surface reaction N2H4(ads) → 2 NH2(ads) on Rh(111) with 1.9 preadsorbed Cp ligands per nm², 1.57 nm² surface supercell by optB88-vdW//rev-vdW-DF2 (remark: the same calculation in rev-vdW-DF2 missed its lab check on clean surfaces' barriers; the clean surface's cell may differ in width) → TS energy shift, covered minus clean surface, gas-referenced 0.36 eV
rock-salt lead selenide [Fm-3m], substitutional niobium on the lead site by DD-RSH-CAM (remark: a charge may not be stable; a further charge may be stable; this method missed its lab check) → highest stable charge state 3 e
HfZrO4 [Pc], Al on Zr's site next to Al on Zr's site, polar orthorhombic phase, Hf and Zr in alternate (001) planes, charge -1, spin 1/2, about C1 symmetry, nucleus: O with 1 Al at 2.04 Å, 1 Zr at 2.04 Å, 1 Hf at 2.14 Å and 1 O at 2.24 Å, 2.24 Å from the atom with the most spin by r2SCAN on HSE06 geometries (remark: this charge is never the stable one; in a test radical the isotropic part was over 25% off the all-electron value) → ¹⁷O isotropic hyperfine coupling constant -68.2 MHz, anisotropic ¹⁷O hyperfine coupling constant b (A∥ = a + 2b) -38.1 MHz
interstitial hydrogen in amorphous indium–gallium–tin–zinc oxide, In:Ga:Sn:Zn = 2:1:1:2 by DD-PBE0 (remark: a learned potential made the glass; the activation energy is too high, to judge by measurements on In-Ga-Zn oxides) → σ_Em,LR over samples, from the deepest site, q = +1 0.19 eV
amorphous indium gallium zinc oxide with an atomic ratio of In:Ga:Zn = 1:4:1, O atom (bonded to 3 Ga; 2.72 Å from the defect) at interstitial H (charge -1; as a hydroxyl; nearest metals Ga at 2.4 Å, Ga at 2.5 Å, Ga at 2.6 Å, Ga at 3.0 Å and In at 3.1 Å) by HSE06 on r2SCAN geometries (remark: such values missed their lab check; a learned potential made the glass; metals trap two of the electrons, and in HSE06 such forms are almost never as stable as charge +1) → C_Q (e²qQ/h) of ¹⁷O 6.29 MHz
amorphous In-Zn oxide (In:Zn = 1:2), Zn atom (neighbours O at 1.90, 1.91 and 1.96 Å; H at 1.71 Å; nearest metal Zn at 2.88 Å; 1.71 Å from the defect) at an O vacancy holding one H (charge -1; as H on metal; the missing O was bonded to 3 In and 2 Zn; nearest metals In at 1.8 Å, Zn at 2.1 Å, In at 2.3 Å, In at 2.8 Å and Zn at 2.9 Å) by r2SCAN ΔSCF (remark: not checked against measurements; a learned potential made the glass; it may ionize in a larger cell; metals trap two of the electrons, and in HSE06 such forms are almost never as stable as charge +1; without the cell's charged background, about 0.2 eV higher per unit of positive charge) → E_B(Zn 2p) − ⟨E_B(Zn 2p, defect-free film)⟩ 0.28 eV
amorphous In-Ga oxide (In:Ga = 2:1), O atom (bonded to 3 In and 1 Ga at 2.07 to 2.30 Å), defect-free, quenched sample 5 by HSE06 on r2SCAN geometries (remark: such values missed their lab check; a learned potential made the glass) → C_Q (e²qQ/h) of ¹⁷O 2.93 MHz
reaction TiCpCl3* → TiCpCl2* + Cl* on Al-terminated Al3Ti(110) precovered with 7.1 CH3 per nm², 1.4 nm² surface supercell by harmonic transition-state theory on r2SCAN+rVV10//rev-vdW-DF2 (remark: the same calculation in rev-vdW-DF2 missed its lab check on clean surfaces' barriers; an adsorbed state may be short-lived; the layer has a lower arrangement that the search missed; the saddle has no imaginary mode on a rigid slab; the program warned about an electronic state; the search may have missed a lower arrangement of the layer; the layer is metastable; may be too fast, as any rise to the separated fragments isn't counted) → log10 k_fwd (s⁻¹) at 200 °C 5.0, log10 k_fwd (s⁻¹) at 300 °C 6.4, log10 k_fwd (s⁻¹) at 400 °C 7.4
otherwise uncovered (110) surface of GaAs, reaction AsH2* + H* → AsH* + H2(g) (elimination from an adsorbed fragment; the group's H leaves with the other site's H, and its As atom bonds to that site) at two bonded surface atoms (Ga-AsH2 and As-H), surface cell area 1.35 nm² by ωB97M-V//r2SCAN+rVV10 (remark: not checked against measurements) → energy change of reaction, final state = separated products 0.75 eV
Aurivillius-phase SrBi2Ta2O9 [Cmc21], interstitial Pd by r2SCAN with HSE06 band edges (remark: a lower state may be missing; a charge may not be stable; such peaks were too low in GaN) → PL peak position for radiative hole capture by the +1 charge state 1.28 eV
amorphous indium gallium zinc oxide with an atomic ratio of In:Ga:Zn = 3:2:1, Zn atom (bonded to 5 O at 1.96 to 2.20 Å), pristine structure from quench run 6 by HSE06 on r2SCAN geometries (remark: such values missed their lab check; a learned potential made the glass) → ⁶⁷Zn quadrupole coupling constant (C_Q) 30.3 MHz
Ga+Gd co-substituted rocksalt AlN (cation-site fractions: 8.33% Ga, 8.33% Gd), cell and ions relaxed to zero stress, single Al40Ga4Gd4N48 SQS cell by DFT-LDA (remark: not checked against measurements) → unit-cell dimension a 4.134 Å
InGaZnO4 (IGZO) [P2/m], zinc vacancy next to substitutional tin on the gallium site, cation-ordered cell, M = 1 μB at charge +2, M = 0 μB at charge +1 by HSE06 + one-dimensional multiphonon theory (remark: one charge is never the lowest (negative U); the carrier changes its orbital on the way; from an extrapolated curve; such values missed their lab check badly, and real capture can be far faster) → direct nonradiative multiphonon hole capture cross section at T = 300 K, initial charge state +1 5.1e-19 cm², direct nonradiative multiphonon hole capture cross section at T = 150 K, initial charge state +1 4.8e-20 cm², direct nonradiative multiphonon hole capture cross section at T = 450 K, initial charge state +1 1.5e-18 cm², hole trapping coefficient at 300 K via direct multiphonon emission, trap charge state +1 prior to capture 4.2e-12 cm³/s, E_a of the hole-capture cross-section σ_p(T) around 300 K (initial charge state q = +1) 0.07 eV
orthorhombic (Pca2_1) Hf0.5Zr0.5O2(001) ferroelectric capacitor with O-terminated RuO2(100) electrodes at zero bias, 8 cation planes thick, ordered alloy, rutile RuO2 strained to fit the film, abrupt single-domain model, polarization counted from cubic fluorite, with 1/2 N added for each outermost cation at its top interface, polarized toward the top interface by LDA on r2SCAN+rVV10 geometries (remark: not checked against measurements; sensitive to spin) → electric field in the film perpendicular to the interfaces (positive in the polarisation direction) -1.7 MV/cm
MgO [Fm-3m], N on O's site next to Na on Mg's site, charge +3, spin 1/2, about C1 symmetry, nucleus: Mg with 5 O at 1.87 to 2.47 Å and 1 N at 1.96 Å, 1.96 Å from the atom with the most spin by HSE06 hybrid DFT → e²qQ/h for ²⁵Mg 13.7 MHz, η_Q 0.08, atomic spin population (Voronoi partitioning) 0.022 electrons, s contribution to the site's PAW-sphere spin magnetisation 0.003 electrons, PAW-sphere p spin population of the atom 0.005 electrons, d-orbital spin population in the atom's PAW sphere 0.006 electrons
amorphous Ga-Zn oxide (Ga:Zn = 2:1), O atom (bonded to 3 Ga; 3.17 Å from the defect) at an O vacancy (charge 0; the missing O was bonded to 2 Ga and 1 Zn; nearest metals Ga at 1.5 Å, Ga at 1.7 Å, Zn at 2.6 Å, Zn at 3.2 Å and Ga at 3.6 Å) by r2SCAN meta-GGA (remark: not checked against measurements; a learned potential made the glass; with the core hole its sign may differ) → O 1s BE shift (initial state only) vs. mean O BE of the defect-free film -0.28 eV, change in the atom's initial-state O 1s binding energy on introducing the defect -0.15 eV